According to DFT-HSE06, triclinic AsTeS2 (space group #1) has a calculated band gap of 2.36 eV.
At the DFT-HSE06 level, LiNbO3-type LiUO3 shows a calculated band gap of 3.72 eV.
According to DFT-HSE06, nickeline (NiAs) has a calculated band gap of 0.00 eV. As measured, it has a band gap of 0 eV (niccolite, metallic, no gap).
According to B3LYP, tetragonal Ba7SrW8O32 (space group #82) has a calculated band gap of 6.59 eV.
At the DFT-HSE06 level, monoclinic Li2GeTe3 (space group #12) shows a calculated band gap of 0.00 eV.
According to DFT-HSE06, triclinic Pd15MoSe32 (space group #2) has a calculated band gap of 0.00 eV.
According to DFT-HSE06, triclinic Ag8Hg3Sn4WSe16 (space group #1) has a calculated band gap of 0.75 eV.
At the r2SCANh level, Cr11Si24As (space group F222) shows a calculated band gap of 0.00 eV.